DFT results

When the (010) surface of GaAl3P2Sb2 [Cm] (10.3 Å film) is calculated with HISS, the CBM depth below vacuum is 4.25 eV.

When a sheet of TeO3 [C2/m] (3 layers) is calculated with TASK, the CBM depth below vacuum is 5.88 eV.

We ran HSEsol+SOC on BaSiF6 (11-20) [R-3m] (14.4 Å film) and found that its CBM depth below vacuum is 1.09 eV.

When the (100) surface of Pb5SSe2Te2 [Immm] (8.8 Å film) is calculated with HSE06, the CBM depth below vacuum is 3.58 eV.

When MgO (11-20) [P63mc] (8.1 Å film) is calculated with PBEsol, the CBM depth below vacuum is 2.65 eV. As measured, MgO (rocksalt, Fm-3m) has an electron affinity of 0.85 eV (300 K).

When a neutral Rh vacancy in a sheet of RhTeCl (36-atom cell) is calculated with HSE06 (remark: doubtful), the CBM depth below vacuum is 4.99 eV.

When fluorite CaF2 (311) (8.2 Å film) is calculated with r²SCAN+rVV10, the CBM depth below vacuum is 1.12 eV.

When the (010) surface of InBNP [Cm] (6.0 Å film) is calculated with HSE06, the CBM depth below vacuum is 3.63 eV.

When the (100) surface of CdZn4Te5 [I-4] (9.7 Å film) is calculated with PBEsol, the CBM depth below vacuum is 3.86 eV.

We ran PBEsol on the (010) surface of LiMgInO3 [Imm2] (4.3 Å film) and found that its CBM depth below vacuum is 3.36 eV.

When GdCuO2 (11-20) [R-3m] (5.4 Å film) is calculated with r²SCAN, the CBM depth below vacuum is 1.71 eV.

We ran HSE06 on ordered Mg0.4Cd0.6Te (11-20) [R3m] (4.6 Å film) and found that its CBM depth below vacuum is 3.06 eV.